Simulation summary

GGA-PBEsol gives SnFe8 (I4/mmm, No. 139) a unit-cell parameter a of 7.411 angstrom, a unit cell dimension c of 3.944 angstrom, a crystal density of 8.669 g/cm3 and a mean nearest-neighbour (NN) spacing of 2.399 angstrom.